First-principles data

crystal & system & method & remark & result \\
\hline
the gas-phase protolysis Sn(CH3O)Cl3 + CH3OH → Sn(CH3O)2Cl2 + HCl & - & transition-state theory with Eckart tunneling on PBE0-D3(BJ)//ωB97X-D3(BJ) & the same calculation in ωB97M-V missed its lab check on rates & log10(k$_∞$/cm³ molecule⁻¹ s⁻¹) at 100 °C -20.4; log10(k$_∞$/cm³ molecule⁻¹ s⁻¹) at 200 °C -19.2; log10(k$_∞$/cm³ molecule⁻¹ s⁻¹) at 300 °C -18.4; log10(k$_∞$/cm³ molecule⁻¹ s⁻¹) at 400 °C -17.8 \\
monoclinic HfO$_2$ & Ti–O complex ($\mathrm{Ti_{Hf}}$–$\mathrm{O_{i}}$), charge -1, spin 1/2, about C1 symmetry, nucleus: O with 3 Hf at 2.05 to 2.10 Å, 4.43 Å from the atom with the most spin & r2SCAN on HSE06 geometries & this charge is never the stable one; in a test radical the isotropic part was over 25% off the all-electron value & a$_{iso}$(¹⁷O) -6.71 MHz; anisotropic part b of the ¹⁷O hyperfine interaction (A∥ = a$_{iso}$ + 2b) -3.86 MHz \\